With SevenNet-l3i5 (machine-learned potential), we obtain for tetragonal CuCo2Sn in P4/mmm an arithmetic mean of the Voigt and Reuss shear moduli of 57.61 GPa, a Hill-averaged Young's modulus of 153.7 GPa, an elastic modulus C11 of 221.0 GPa, an elastic modulus C12 of 130.8 GPa, an elastic modulus C13 of 131.0 GPa and an elastic modulus C33 of 176.0 GPa.
Calculations on orthorhombic ordered Sn0.5Ge0.5Se2 in P2221 (2 + 2 superlattice) with MACE-MPA-0+D3(BJ) (machine-learned potential) yield an E_f of -0.30 eV atom⁻¹.
Calculations on trigonal TaNb5 in P-3m1 with DFT (r2SCAN) yield a density of 9.905 g/cc, a mean nearest-neighbor separation of 2.845 Å, a unit-cell parameter a of 4.670 Å, a length of lattice vector c of 5.729 Å and an average distance d_avg from Nb to the 8 nearest atoms of 2.860 Å.
With LAK, we obtain for NiPtSi in P4/nmm (remark: doubtful: it includes the strain energy of another functional's geometry) an E_f of -0.58 eV atom⁻¹.
With PBEsol+DMFT, we obtain for tetragonal W4Co in I4/m a largest persistent d-electron local moment in the paramagnet of 0.874 μ_B, a max. d-shell μ_inst of 1.635 μ_B and a quasiparticle mass enhancement of 1.746.
With r2SCAN+D3(BJ), we obtain for rhombohedral NbSe2 in R3m a density of 6.384 g/cc, a mean nearest-neighbor separation of 2.596 Å, a unit-cell parameter a of 3.471 Å, a length of lattice vector c of 37.52 Å and an average distance d_avg from Nb to the 6 nearest atoms of 2.596 Å. Experimentally, NbSe2 (2H, P63/mmc) has a density of 6.3 g/cm³.
With DFT-PBEsol, we obtain for orthorhombic CoNi3Se2S2 in Cmm2 (1 + 1 superlattice) a density of states within about 0.4 eV of the Fermi energy of 0.822 states/eV per atom, a spin polarization near EF of 8.19 %, a max. atomic spin moment ms of 0.953 μ_B, an E_MCA (positive: easy axis, negative: easy plane) of 0.001 meV/atom, a MAE per unit volume (positive for easy-axis anisotropy) of 0.006 MJ/m³ and an orbital magnetic moment of the most magnetic element of 0.034 μ_B.
With DFT-PBEsol, we obtain for monoclinic CsRbHfF4Br2 in P2/m (2 + 2 superlattice) an E_f of -2.87 eV atom⁻¹.
With DFT-PBEsol, we obtain for orthorhombic Sr2Mg4CuAu in Amm2 (1 + 1 superlattice) a theoretical bandgap of 0.00 eV.
Calculations on wurtzite InP in P63mc with GFN1-xTB (tight binding) yield a K0 of 68 GPa. Experiment gives InP (cubic, F-43m) a bulk modulus of 71 GPa.
With DFT-PBEsol, we obtain for sphalerite-type CdSe an arithmetic mean of the Voigt and Reuss shear moduli of 15.31 GPa, a Hill-averaged Young's modulus of 41.86 GPa, an elastic modulus C11 of 63.94 GPa, an elastic modulus C12 of 46.70 GPa, an elastic modulus C44 of 22.49 GPa and a Poisson's ratio (Voigt–Reuss–Hill average) of 0.367. Measurements on CdSe (F-43m) find a Young's modulus of 53 GPa (film, on GaSb (211)B substrate, nanoindentation). Measurements on CdSe (P63mc) find a shear modulus of 15.3 GPa and a Poisson's ratio of 0.37.
With DFT-PBEsol, we obtain for trigonal ordered Fe2In0.5Ga0.5 in P-3m1 (2 + 2 superlattice) a density of 8.715 g/cc, a mean nearest-neighbor separation of 2.489 Å, a unit-cell parameter a of 4.111 Å, a length of lattice vector c of 10.62 Å, an average distance d_avg from In to the 14 nearest atoms of 2.764 Å and an average distance d_avg from Ga to the 14 nearest atoms of 2.681 Å.
With DFT (r2SCAN), we obtain for monoclinic ordered CaRhSi0.5Ge0.5N in P21/m (2 + 2 superlattice) an average Si nearest-neighbor distance of 1.682 Å and an average Ge nearest-neighbor distance of 1.791 Å.
With mBEEF, we obtain for tetragonal CsSrSb in P4/nmm (remark: doubtful: it includes the strain energy of another functional's geometry) an E_f of -0.91 eV atom⁻¹.
Calculations on hcp Y in P63/mmc with r2SCAN+SOC yield a density of states within about 0.4 eV of the Fermi energy of 1.641 states/eV per atom.
With DFT-PBEsol, we obtain for tetragonal FeCo2Pt2Pd3 in I4mm (1 + 1 superlattice) (remark: doubtful) an E_f of -0.03 eV atom⁻¹.
With DFT (r2SCAN), we obtain for Rb2ZrBr6 in Fm-3m (remark: doubtful) an average electron effective mass of 1.64 m_0.
With DFT-PBEsol, we obtain for Cd3Zn3S2Te4 in Pm (remark: doubtful: the gap is so narrow that the bands may be inverted) an average electron effective mass of 0.07 m_0.
With DFT (LDA), we obtain for a sheet of CoSe (two layers, parallel, Se over a hollow) an electron work function of 4.34 eV.
Calculations on tetragonal CsAuSe2 in P4/mbm with MACE-MPA-0 (machine-learned potential) yield an average volume per atom of 35.1 Å³ per atom.
Calculations on a sheet of Ni2AsSe2 with rev-vdW-DF2 yield a density of states within about 0.2 eV of the Fermi energy of 0.541 states/eV per atom.
Calculations on monoclinic LaYTa2O8 in P2 (1 + 1 superlattice) with SevenNet-0 (machine-learned potential) yield an arithmetic mean of the Voigt and Reuss shear moduli of 54.79 GPa, a Hill-averaged Young's modulus of 142.7 GPa, a frequency of the highest optical mode at Γ in the computed cell of 771.5 cm^-1, a Poisson's ratio (Voigt–Reuss–Hill average) of 0.302, a polycrystalline longitudinal elastic wave velocity vl of 5.113 km/s and a transverse wave speed cT in a polycrystalline solid of 2.723 km/s.
With hybrid DFT (HSE06), we obtain for monoclinic ordered KZr0.5Ti0.5O3 in Cm (1 + 1 superlattice) an average volume per atom of 13.4 Å³ per atom.
With PET-OMat-S (machine-learned potential), we obtain for orthorhombic ordered Hf0.5Ti0.5CoB3 in Amm2 (1 + 1 superlattice) a K0 of 257 GPa.